Calculated properties

We ran DFT (r2SCAN) on IrMoNbHf (#216) and found that its electrons per atom (filled shells, Hf 5d) is 2.9, its band centre from the Fermi level (filled shells, Hf 5d) is -3.06 eV, its electrons per atom (filled shells, Nb 4d) is 4.1, its band centre from the Fermi level (filled shells, Nb 4d) is -3.04 eV, its electrons per atom (filled shells, Mo 4d) is 5.5 and its band centre from the Fermi level (filled shells, Mo 4d) is -2.20 eV.
We ran r2SCAN+U on CrAg₇F₁₂ (#148) and found that its mean Bader charge (Ag) is 0.91 e, its mean Bader charge (Cr) is 2.06 e and its mean Bader charge (F) is -0.70 e.